Compound	Symmetry	Case	Theory	Remark	Result
Rh3Sn4	R-3m	-	DFT-r2SCAN	-	density of states within about 0.2 eV of the Fermi level 0.711 states/eV per atom
As2PbSi	I-42d	in the CdSiAs2 lattice	LAK	-	density of states within about 0.2 eV of the Fermi level 0.151 states/eV per atom
AlCuTi2	P21/m	uniaxially strained by +2.4% along [100]	AM05	-	density of states within about 0.2 eV of the Fermi level 0.780 states/eV per atom
CuSe2Sr	Cmcm	-	rVV10	-	density of states within about 0.2 eV of the Fermi level 0.143 states/eV per atom
ReV8	I4/mmm	-	DFT-r2SCAN	-	density of states within about 0.2 eV of the Fermi level 1.268 states/eV per atom
Ag2Co5Ir	Amm2	uniaxially strained by +1% along [001]	DFT-HSE06	doubtful: the run may have ended in a false, metastable or unconverged electronic or spin state	density of states within about 0.2 eV of the Fermi level 0.319 states/eV per atom; spin polarisation near the Fermi level -44.08 %; largest spin moment on one atom 2.254 μB
Bi2NiSc	P4/nmm	at 1.5 gigapascals	DFT-r2SCAN	-	density of states within about 0.2 eV of the Fermi level 0.582 states/eV per atom
CoGeIrSc	F-43m	at 15 gigapascals	optB88-vdW	-	density of states within about 0.2 eV of the Fermi level 0.329 states/eV per atom; mean Fermi velocity 4.268 10⁵ m/s; spin polarisation near the Fermi level 80.35 %; largest spin moment on one atom 0.898 μB
Cu2LuSi	Cmcm	biaxially strained by +1% in the (100) plane	DFT-PBEsol	-	density of states within about 0.2 eV of the Fermi level 0.397 states/eV per atom; energy relative to the unstrained cell 1.330 meV/atom; mean in-plane stress, positive in tension 1.774 GPa
Al2Au2Ba	P4/nmm	at 0.5 gigapascals	DFT-PBEsol	-	density of states within about 0.2 eV of the Fermi level 0.594 states/eV per atom
NaNi2In2	C2/m	on the lattice of SrNi2In2	PBEsol+SOC	-	density of states within about 0.2 eV of the Fermi level 0.597 states/eV per atom
Al2CoHf2Ir2Ni	P-4m2	uniaxially strained by +1% along [100]	DFT-r2SCAN	-	density of states within about 0.2 eV of the Fermi level 0.413 states/eV per atom; spin polarisation near the Fermi level 32.43 %; largest spin moment on one atom 1.423 μB; energy relative to the unstrained cell 1.041 meV/atom; uniaxial stress, positive in tension 2.003 GPa